First-principles data

- vacuum-separated ZrO2 (001) slab containing 8 cation planes and constructed from the non-centrosymmetric orthorhombic structure (space group Pca2_1), bare surfaces, in-plane lattice vectors optimized, as-cleaved areas, polar c-axis, faces assigned from the as-cleaved polarization: r2SCAN+rVV10 (remark: not checked against measurements; the film left that phase as it relaxed, and what it became depends on the search) mean bond length in cation layer 1 (counted from the polarization's positive face) 2.060 Å, mean bond length in cation layer 2 (counted from the polarization's positive face) 2.120 Å, mean bond length in cation layer 3 (counted from the polarization's positive face) 2.127 Å, mean bond length in cation layer 4 (counted from the polarization's positive face) 2.131 Å, mean bond length in cation layer 5 (counted from the polarization's positive face) 2.131 Å, mean bond length in cation layer 6 (counted from the polarization's positive face) 2.127 Å
- unsupported (100) thin film of polar orthorhombic HfO2 (space group Pmn21) with a thickness of 5 metal-atom layers, hkl relative to a 3.4 Å × 5.1 Å × 3.8 Å cell, unpassivated: r2SCAN+rVV10 (remark: not checked against measurements) mean bond length in cation layer 1 (counted from the surface, mean of both faces) 2.046 Å, mean bond length in cation layer 2 (counted from the surface, mean of both faces) 2.140 Å, mean bond length in cation layer 3 (counted from the surface, mean of both faces) 2.117 Å